crystal & symmetry & system & functional & remark & result \\
\hline
beta-Si3N4 & P63/m & Cr on Si's site, in its lowest form at each charge & r2SCAN & not checked against measurements & relaxation volume in charge state -1 with the Fermi level at the valence band maximum 7.6 Å3; charge-state -1 relaxation volume, Fermi level pinned to the conduction band edge 5.3 Å3 \\
Ge1 P3 & R-3m, No. 166 & cell and coordinates from the r²SCAN meta-GGA & HSE06 + Boltzmann transport with a constant mean free path & the same calculation in r2SCAN missed its lab check & apparent carrier concentration from the magnitude of the mean Hall coefficient at 295 K 2.76 ×10²² cm⁻³; μ$_H$/λ at 295 K (mean free path λ in nm) 1.02 cm²/Vs \\
monoclinic HfO$_2$ & - & pair made of N at an interstitial site and F on the O site (N$_\text{i}$–F$_\text{O}$), charge +1, spin 1/2, on the O site with 3 Hf at a mean 2.08 Å, about C1 symmetry, nucleus: Hf with 7 O at 2.07 to 2.29 Å and 1 N at 2.27 Å, 2.27 Å from the atom with the most spin & PBEsol on HSE06 geometries & this charge is never the stable one; the isotropic part lacks core polarization & isotropic hyperfine coupling constant of ¹⁷⁷Hf -10.4 MHz; ¹⁷⁷Hf anisotropic hyperfine parameter b (A∥ = a + 2b) -0.26 MHz \\
reactant complex (RC) for the ligand-exchange reaction AlH(CH$_3$)$_2$ + AlI$_3$ → Al(CH$_3$)$_2$I + AlHI$_2$ in the gas phase & - & singlet state & PBE0-D3(BJ)//ωB97X-D3(BJ) & not checked against measurements & ΔH(298 K) relative to separated reactants -109.3 kJ mol⁻¹ \\
TS of the protolysis SiHCl$_3$(g) + (CH$_3$)$_3$CNH$_2$(g) → SiCl$_3$NHC(CH$_3$)$_3$(g) + H$_2$(g) & - & singlet PES & ωB97X-D3(BJ) & - & imaginary-mode wavenumber (magnitude) 1505 cm⁻¹; internuclear distance R(Si–H) of the additional bond between the two reactant fragments 1.84 Å; MBO(Si–H) for the additional bond between reactants 1 and 2 0.22; Hirshfeld charge of the first reactant fragment -0.18 e \\
otherwise clean Si(001)-2×1 with one P atom replacing the atom at the nearest equivalent top site not bonded to the site & - & reaction PH2* → PH* + H* (decomposition of an adsorbed fragment; the group's H moves to a surface Si atom that is two bonds from its site, and its P atom bonds to a surface Si atom that is bonded to its site) at the two atoms of one dimer (Si-PH2 and Si-H), lateral cell area of 2.36 nm² & RPBE//r2SCAN+rVV10 & not checked against measurements; a bare dimer is flat rather than buckled in some state & ΔE to the best-site product found -0.45 eV \\
bare (-111) surface of monoclinic ZrO$_2$ & - & Cl atom (in Cl3Hf; bonded to Hf, and to Zr of the surface; Cl-Hf 2.52 Å, Cl-surface Zr 2.73 Å) of the adsorbed product of the step HfCl4 → HfCl3* + Cl*, coverage = 0.75/nm2 & r2SCAN on r2SCAN+rVV10 geometries & the product may have lower forms & Bader atomic charge q(Cl) in the electronic ground state -0.68 e; Q$_{Bader}$ of Cl (final state, incl. core-hole charge) 0.04 e; adsorbate Bader electron gain in the core-hole state (overstates charge transfer) 0.24 \\
MgCp2 adsorbed on dried amorphous SiO2, with strained, exposed Si and 1.4 free OH per nm² & - & molecular adsorbate, areal density 0.69 nm⁻² & rev-vdW-DF2//r2SCAN+rVV10 & the same calculation in r2SCAN+rVV10 missed its lab check; partly dissociated, with a bond stretched by over 18%; one small patch, and a learned potential made the glass; the surface is metastable, as it has a lower form; at best metastable, as a reacted form is lower in r2SCAN+rVV10 & adsorption energy (negative if bound) -1.05 eV \\
H$_3$PO$_4$-mediated Si–N bond cleavage in the Si(OH)$_3$-NHSiH$_3$ cluster model of SiN_x in water & - & microsolvated by 3 extra waters, 1 mol/L etchant, associative route & LC-ωPBE-D3(BJ)/SMD//B3LYP-D4 & this method missed its lab check; ωB97M-V's Si-N barriers are far below those from measured etch rates & free energy of activation ΔG$_{act}$ (25 °C, max. rise from reactants or any prior minimum) 43.8 kJ mol⁻¹; log10 of the Eyring rate constant per bond (s⁻¹) at 25 °C and 1 M etchant 5.1 \\
substitutional fluorine impurity (F_O) in amorphous In-Ga-Zn-O of composition In:Ga:Zn = 3:1:1 & - & in place of an O atom that was bonded to Zn at 2.00 and 2.06 Å and In at 2.12 and 2.21 Å, Fermi level at the bottom of the conduction band, with 1/2 F$_2$ and 1/2 O$_2$ as references & HSE06 & a learned potential made the glass; not checked against measurements; one site in one model & formation energy in charge state +1 -1.14 eV \\
Ru(0001)-(2×2) with 0.25 ML of O in hcp sites & - & C atom (bonded to 3 H and Ga; C-Ga 2.03 Å) of intact adsorbed GaMe3, coverage = 0.99/nm2 & r2SCAN ΔSCF on r2SCAN+rVV10 geometries & not checked against measurements; at best metastable, as a reacted form is lower & C 1s core-level shift (CLS) referenced to C with 3 H and one Ga as bonded neighbors in the free TMGa molecule, corrected by adding the work function of the adsorbate-free surface -1.58 eV; initial-state part of the C 1s shift (relative to C bonded to 3 H and Ga in gaseous GaMe3, after adding the adsorbate-free surface's work function) 1.12 eV; final-state (screening) part of the C 1s shift (relative to C bonded to 3 H and Ga in gaseous GaMe3, after adding the adsorbate-free surface's work function) -2.70 eV \\
isolated neutral Cr–Cu atom pair & - & lowest electronic state found, unrestricted calculation & scalar-relativistic MP2 & unlike r2SCAN's & number of spin-up minus spin-down electrons with the atoms 0.5 Å apart 5; number of spin-up minus spin-down electrons with the atoms 1.2 Å apart 3 \\